Q: What does LC-ωPBE-D3(BJ)/SMD//B3LYP-D4 give for the aqueous cleavage of the Zn-O bond of Zn(OH)(H2O)2-OSn(OH)3 (a cluster model of an oxide of In, Ga, Zn or Sn, such as IGZO or ITO) by acid hydrolysis with H3O⁺ (3 extra explicit H2O, [etchant] = 1 M, hydrolysis pathway) (remark: this method missed its lab check; a structure keeps a stray imaginary mode; the metal has fewer neighbors than in many solids, so may react far more easily than its film; the metal may hold too few waters; ωB97M-V's barriers on metals are below measured ones; forms with a further bridge, which can be much lower, were left out)?
A: The Gibbs free energy barrier at 25 °C (largest rise from the reactants or any preceding minimum) is 34.2 kJ mol⁻¹ and the log10 k (Eyring, per bond, k in s⁻¹, 25 °C, 1 M etchant) is 6.8.

Task: estimate the DLPNO-CCSD(T)/CBS//B3LYP-D4 plus ωB97M-V/SMD solvation result for the aqueous cleavage of the Si-C bond of Si(OH)2F-CH3 (a cluster model of a low-k organosilicate) by OH⁻ (3 further explicit waters, etchant at 1 mol/L, associative path) (remark: this method missed its lab check).
Answer: Gibbs free energy barrier at 25 °C (largest rise from the reactants or any preceding minimum) 136.9 kJ mol⁻¹ and log10 k (Eyring, per bond, k in s⁻¹, 25 °C, 1 M etchant) -11.2

Q: What does PBE0-D3(BJ)/SMD//B3LYP-D4 give for Si–Ge bond cleavage in Si(GeH3)(OH)2-GeH3 (a cluster model of SiGe) by H3PO4 in aqueous solution (associative attack at 1 molar etchant, with 3 more water molecules included explicitly) (remark: this method missed its lab check; ωB97M-V's barriers for Ge and SiGe are far above those from measured etch rates)?
A: The Gibbs free energy barrier at 25 °C (largest rise from the reactants or any preceding minimum) is 74.7 kJ mol⁻¹ and the log10 k (Eyring, per bond, k in s⁻¹, 25 °C, 1 M etchant) is -0.3.

Q: What does r²SCAN-D4/SMD//B3LYP-D4 give for the hydrolytic cleavage of Si–H by liquid water in the Si(GeH3)2F–H cluster representing SiGe (+3 explicit H2O, pure H2O, associative) (remark: this method missed its lab check)?
A: The Gibbs free energy barrier at 25 °C (largest rise from the reactants or any preceding minimum) is 59.2 kJ mol⁻¹ and the lg(k/s⁻¹) per bond from Eyring theory in pure H2O at 25 °C is 2.4.

Task: estimate the LC-ωPBE-D3(BJ)/SMD//B3LYP-D4 result for the rupture of the Si–N linkage of Si(NH2)(OH)2–NHSiH3 (a molecular model of silicon nitride) by HF and H3O⁺ acting together in water (reactants plus 3 explicit H2O, preformed etchant complex conc. 1 M, associative mechanism) (remark: this method missed its lab check; probably overstates the barrier, as another protonated group would leave first; rough, as its top isn't a saddle; ωB97M-V's Si-N barriers are far below those from measured etch rates).
Answer: Gibbs free energy barrier at 25 °C (largest rise from the reactants or any preceding minimum) 26.1 kJ mol⁻¹ and log10 of the reaction rate per bond in 1/s from the Eyring equation at 25 °C with the preassociated etchant complex at 1 M 8.2

Q: What does ωB97M-V/C-PCM//B3LYP-D4 give for OH⁻ attack on a Si(OH)3-OSi(OH)3 cluster representing SiO2 with Si–O bond rupture in aqueous medium (associative attack at 1 molar etchant, with 6 more water molecules included explicitly) (remark: this method missed its lab check)?
A: The Gibbs free energy barrier at 25 °C (largest rise from the reactants or any preceding minimum) is 60.3 kJ mol⁻¹ and the log10 k (Eyring, per bond, k in s⁻¹, 25 °C, 1 M etchant) is 2.2.

Task: estimate the LC-ωPBE-D3(BJ)/SMD//B3LYP-D4 result for rupture of the Si–O linkage of Si(OSiH3)F2-OSiH3 (a molecular model of SiO2) on attack by HF together with CH3COOH in water (3 additional explicit water molecules, 1 M preassociated etchant, alternative associative pathway, not the lowest path found) (remark: this method missed its lab check).
Answer: Gibbs free energy barrier at 25 °C (largest rise from the reactants or any preceding minimum) 45.8 kJ mol⁻¹

Q: What does ωB97M-V/SMD//B3LYP-D4 give for the breaking of the Si-N bond by HF2⁻(aq) in SiN_x modeled as the cluster Si(NH2)(OH)2-N(SiH3)2 (microsolvated by 3 extra waters, 1 mol/L etchant, associative route, not the most favorable path found) (remark: this method missed its lab check; ωB97M-V's Si-N barriers are far below those from measured etch rates)?
A: The Gibbs free energy barrier at 25 °C (largest rise from the reactants or any preceding minimum) is 63.9 kJ mol⁻¹.

Q: What does r²SCAN-D4/SMD//B3LYP-D4 give for the aqueous cleavage of the Si-O bond of Si(OH)3-OSi(OH)3 (a cluster model of SiO2) by HCl (3 further explicit waters, etchant at 1 mol/L, its parts already together, associative path) (remark: this method missed its lab check)?
A: The Gibbs free energy barrier at 25 °C (largest rise from the reactants or any preceding minimum) is 92.8 kJ mol⁻¹ and the log10 of the reaction rate per bond in 1/s from the Eyring equation at 25 °C with the preassociated etchant complex at 1 M is -3.5.

Q: What does r²SCAN-D4/SMD//B3LYP-D4 give for the ethylenediamine-assisted hydrolysis of the Si–Si bond in the silicon cluster model Si(SiH3)(OH)2-SiH3 in aqueous solution (associative attack at 1 molar etchant, with 3 more water molecules included explicitly) (remark: this method missed its lab check)?
A: The Gibbs free energy barrier at 25 °C (largest rise from the reactants or any preceding minimum) is 52.1 kJ mol⁻¹ and the log10 k (Eyring, per bond, k in s⁻¹, 25 °C, 1 M etchant) is 3.7.

Task: estimate the ωB97M-V/SMD//B3LYP-D4 result for the aqueous cleavage of the Al-O bond of Al(OH)2(H2O)-OSi(OH)3 (a cluster model of a silicate of Al) by H2O2 (keeping its O-O bond) (3 further explicit waters, etchant at 1 mol/L, a path on which the metal first binds the new group) (remark: this method missed its lab check; the metal has fewer neighbors than in many solids, so may react far more easily than its film; the metal may hold too few waters; ωB97M-V's barriers on metals are below measured ones; forms with a further bridge, which can be much lower, were left out).
Answer: Gibbs free energy barrier at 25 °C (largest rise from the reactants or any preceding minimum) 57.4 kJ mol⁻¹ and log10 k (Eyring, per bond, k in s⁻¹, 25 °C, 1 M etchant) 2.7

Q: What does LC-ωPBE-D3(BJ)/SMD//B3LYP-D4 give for the aqueous-phase attack of H2O on the oxide of SiGe (modeled by the GeF3-OSiH3 cluster) with rupture of the Ge–O bond (+3 explicit H2O, pure H2O, associative) (remark: this method missed its lab check)?
A: The Gibbs free energy barrier at 25 °C (largest rise from the reactants or any preceding minimum) is 50.3 kJ mol⁻¹ and the lg(k/s⁻¹) per bond from Eyring theory in pure H2O at 25 °C is 4.0.